amorphous In-Zn mixed oxide with a molar In-to-Zn ratio of 2:1, Zn atom (bonded to 4 O; 3.39 Å from the defect) at an O vacancy holding two H (charge +2; as one H on metal and a hydroxyl; the missing O was bonded to 4 In; nearest metals In at 1.9 Å, In at 2.0 Å, In at 2.4 Å, In at 2.6 Å and In at 3.3 Å) by HSE06 on r2SCAN geometries (remark: such values missed their lab check; a learned potential made the glass; includes a lasting rearrangement of the glass) -> electric quadrupole interaction constant C_Q(⁶⁷Zn) 15.4 MHz
amorphous In-Zn mixed oxide with a molar In-to-Zn ratio of 1:2, Zn atom (bonded to 4 O; 3.89 Å from the defect) at interstitial H (charge -1; as H on metal; nearest metals Zn at 1.8 Å, In at 1.9 Å, In at 2.3 Å, Zn at 2.8 Å and Zn at 3.2 Å) by r²SCAN (remark: such values missed their lab check; a learned potential made the glass; usually not the lowest form at this charge; includes a lasting rearrangement of the glass) -> electric quadrupole interaction constant C_Q(⁶⁷Zn) 27.9 MHz, quadrupolar asymmetry parameter η_Q 0.59
amorphous Ga-Zn mixed oxide with a molar Ga-to-Zn ratio of 1:1, Zn atom (bonded to 4 O at 1.92 to 2.13 Å), quenched, defect-free, sample ID 5 by r²SCAN (remark: such values missed their lab check; a learned potential made the glass; the sign means little, as η is near 1) -> electric quadrupole interaction constant C_Q(⁶⁷Zn) 13.4 MHz, quadrupolar asymmetry parameter η_Q 0.99
amorphous Ga-Zn mixed oxide with a molar Ga-to-Zn ratio of 2:1, Zn atom (bonded to 6 O; 3.85 Å from the defect) at an O vacancy (charge +2; the missing O was bonded to 3 Ga and 1 Zn; nearest metals Ga at 2.4 Å, Ga at 2.4 Å, Ga at 2.5 Å, Zn at 2.7 Å and Zn at 3.0 Å) by r²SCAN (remark: such values missed their lab check; a learned potential made the glass; includes a lasting rearrangement of the glass; the sign means little, as η is near 1) -> electric quadrupole interaction constant C_Q(⁶⁷Zn) 14.9 MHz, quadrupolar asymmetry parameter η_Q 0.98
amorphous In-Zn mixed oxide with a molar In-to-Zn ratio of 1:3, Zn atom (bonded to 4 O; 3.95 Å from the defect) at an O vacancy holding one H (charge +1; as H on metal; the missing O was bonded to 3 In and 1 Zn; nearest metals In at 2.0 Å, In at 2.3 Å, Zn at 2.6 Å, In at 2.7 Å and In at 3.6 Å) by LAK on r2SCAN geometries (remark: such values missed their lab check; a learned potential made the glass) -> electric quadrupole interaction constant C_Q(⁶⁷Zn) 26.8 MHz
amorphous Ga-Zn mixed oxide with a molar Ga-to-Zn ratio of 1:5, Zn atom (bonded to 4 O; 3.79 Å from the defect) at an O vacancy (charge 0; the missing O was bonded to 4 Zn; nearest metals Zn at 1.6 Å, Zn at 1.7 Å, Zn at 1.7 Å, Zn at 2.0 Å and Zn at 3.1 Å) by LAK on r2SCAN geometries (remark: such values missed their lab check; a learned potential made the glass; the sign means little, as η is near 1) -> electric quadrupole interaction constant C_Q(⁶⁷Zn) 19.5 MHz
amorphous In-Zn mixed oxide with a molar In-to-Zn ratio of 1:5, Zn atom (bonded to 4 O at 1.92 to 2.00 Å) (the 3rd highest in coupling of 3 such), quenched, defect-free, sample ID 6 by r²SCAN (remark: such values missed their lab check; a learned potential made the glass) -> electric quadrupole interaction constant C_Q(⁶⁷Zn) -14.9 MHz, quadrupolar asymmetry parameter η_Q 0.51
In-Ga-Zn oxide (amorphous, 1:4:1 metal atomic ratio), Zn atom (bonded to 4 O; to 5 O without the defect; 3.63 Å from the defect) at an O vacancy holding two H (charge +2; as one H on metal and a hydroxyl; the missing O was bonded to 3 Ga; nearest metals Ga at 1.5 Å, Zn at 2.9 Å, Ga at 3.0 Å, Ga at 3.0 Å and Ga at 3.0 Å) by HSE06 on r2SCAN geometries (remark: such values missed their lab check; a learned potential made the glass; includes a lasting rearrangement of the glass) -> electric quadrupole interaction constant C_Q(⁶⁷Zn) -20.5 MHz
In-Ga-Zn oxide (amorphous, 1:3:6 metal atomic ratio), Zn atom (bonded to 3 O and 1 H; to 4 O without the defect; 1.65 Å from the defect) at an O vacancy with one H 2.9 Å away (charge -1; as H on metal; the missing O was bonded to 1 Ga and 2 Zn; the metals nearest to the vacant site are Ga at 1.5 Å, Zn at 1.7 Å, Zn at 1.8 Å, Zn at 2.7 Å and Ga at 3.3 Å) by LAK on r2SCAN geometries (remark: such values missed their lab check; a learned potential made the glass; metals trap two of the electrons, and in HSE06 such forms are almost never as stable as charge +1) -> electric quadrupole interaction constant C_Q(⁶⁷Zn) 19.1 MHz
In-Ga-Zn oxide (amorphous, 1:2:1 metal atomic ratio), Zn atom (bonded to 4 O; 3.88 Å from the defect) at an O vacancy (charge 0; the missing O was bonded to 2 Ga and 2 Zn; nearest metals Ga at 1.3 Å, Zn at 1.8 Å, Zn at 2.0 Å, Ga at 2.4 Å and Ga at 3.2 Å) by r²SCAN (remark: such values missed their lab check; a learned potential made the glass; includes a lasting rearrangement of the glass) -> electric quadrupole interaction constant C_Q(⁶⁷Zn) 38.2 MHz, quadrupolar asymmetry parameter η_Q 0.23
amorphous Ga-Zn mixed oxide with a molar Ga-to-Zn ratio of 1:2, Zn atom (with a share of the trapped electrons; neighbours O at 2.00, 2.18 and 2.19 Å; nearest metal Ga at 2.52 Å; 1.5 Å from the defect) at an O vacancy (charge 0; the missing O was bonded to 2 Ga and 1 Zn; nearest metals Zn at 1.5 Å, Ga at 1.9 Å, Ga at 2.4 Å, Zn at 3.2 Å and Zn at 3.4 Å) by r²SCAN (remark: such values missed their lab check; a learned potential made the glass) -> electric quadrupole interaction constant C_Q(⁶⁷Zn) -28.0 MHz, quadrupolar asymmetry parameter η_Q 0.11
amorphous InGaZnO4, Zn atom (bonded to 4 O; 2.84 Å from the defect) at an O vacancy holding one H (charge -1; as H on metal; the missing O was bonded to 1 In, 1 Ga and 1 Zn; nearest metals Zn at 1.7 Å, In at 1.9 Å, Ga at 2.3 Å, Ga at 2.6 Å and Ga at 3.1 Å) by LAK on r2SCAN geometries (remark: such values missed their lab check; a learned potential made the glass; it may ionize in a larger cell; metals trap two of the electrons, and in HSE06 such forms are almost never as stable as charge +1) -> electric quadrupole interaction constant C_Q(⁶⁷Zn) 10.0 MHz